{"formula": "initially bare Ru(10-10), after adsorbing 13.1 I per nm²", "case": "0.92 nm² cell", "xc": "r2SCAN+rVV10", "remark": "a rebuilt layer, which a real surface needn't reach; its electronic state is in doubt; r2SCAN+rVV10's magnetism here may be an artefact; this method missed its lab check on level shifts", "work function [eV]": 5.77, "change in work function from the unmodified surface [eV]": 0.91}
{"formula": "gas-phase protolysis Cu(dmap)2 + CH3CH(CH3)OH → Cu(CH3CH(CH3)O)(dmap) + Hdmap", "case": "Hdmap: 1-dimethylamino-2-propanol, dmap: 1-dimethylamino-2-propoxide", "xc": "PBE0-D3(BJ)//ωB97X-D3(BJ)", "remark": "the same calculation in ωB97M-V missed its lab check on transition metals' reaction enthalpies", "reaction enthalpy at 298 K [kJ/mol]": 80.8}
{"formula": "a-Al₂O₃ (7.2 OH/nm²)", "case": "N atom (in C12H33N4Zr; bonded to H, 2 C and Zr; donating an H bond to O) of reacted Zr(NEtMe)4 (turned into C12H33N4Zr (with H from the slab, on O)), 0.45 nm⁻² coverage", "xc": "r2SCAN+rVV10", "remark": "one small patch, and a learned potential made the glass; the surface is metastable, as it has a lower form; other products may be lower", "bond length N-H [Å]": 1.04, "bond length N-C [Å]": 1.48, "bond length N-Zr [Å]": 2.38, "hydrogen-bond length from H to its acceptor (donated to O) [Å]": 1.83, "height above the adsorbate-free surface's top heavy atom [Å]": 0.3}
{"formula": "bare Ge(100) p(2×2) surface with tilted dimers", "case": "Ge atom (in Cl2Ge; bonded to 2 Cl, and to Ge of the surface) of reacted GeCl4 (split into Cl2Ge (on Ge) and 2 × Cl (on Ge)), 0.78 nm⁻² coverage", "xc": "r2SCAN ΔSCF on r2SCAN+rVV10 geometries", "remark": "not checked against measurements; a 3p hole stands in for the 3d one; other products may be lower", "initial-state part of the Ge 3d5/2 shift (relative to Ge bonded to 4 Cl in gaseous GeCl4) [eV]": -1.84}
{"formula": "the gas-phase dissociative ionization e⁻ + YEt2(NH2) → YEt2⁺ + NH2 + 2 e⁻", "xc": "ωB97M-V//ωB97X-D3(BJ)", "remark": "not checked against measurements", "thermochemical threshold energy at 0 K [eV]": 9.42}
{"formula": "H₃O⁺-assisted acid hydrolysis of the Ge-Ge σ bond in GeH₂(OH)-GeH₃ in water (cluster model of germanium)", "case": "3 additional explicit water molecules, 1 M etchant, direct pathway without adduct formation", "xc": "r2SCAN-D4/SMD//B3LYP-D4", "remark": "this method missed its lab check; the change with temperature is unreliable; probably too high, as the hydronium must stay beside the bond; ωB97M-V's barriers for Ge and SiGe are far above those from measured etch rates", "log10 of the Eyring rate per bond in s⁻¹ (80 °C, 1 mol/L of etchant)": -14.3, "log10 of the Eyring rate per bond in s⁻¹ (160 °C, 1 mol/L of etchant)": -11.0}
{"formula": "bare Au(111)", "case": "ordered monolayer of the carboxylic acid C12H24O3 (R-COOH → RCOO* + ½ H2, R = 11-hydroxyundecyl), 4.58 molecules per nm², 1 per cell", "xc": "rev-vdW-DF2", "remark": "without the herringbone reconstruction", "number of gauche bonds in the tails [per cell]": 0, "mean number of bonds to the surface [per molecule]": 2, "mean bond length from the molecule's O to the surface's Au [Å]": 2.24}
{"formula": "Zn2SnO4 (P4122) with Ce on 12.5% of the Zn sites (3.1×10²¹ cm⁻³)", "case": "periodic array of neutral dopants, site beside 4 O, at the undoped r2SCAN lattice, no spin-orbit coupling", "xc": "TASK on r2SCAN geometries", "remark": "not checked against measurements", "mean energy of the minority-spin Ce f level in the conduction band (above the valence band edge) [eV]": 6.09, "bottom of the minority-spin Ce f level in the conduction band (above the valence band edge) [eV]": 5.64, "top of the minority-spin Ce f level in the conduction band (above the valence band edge) [eV]": 7.37, "filling of the minority-spin Ce f level in the conduction band [%]": 0.0, "share on Ce of the minority-spin Ce f level in the conduction band [%]": 82}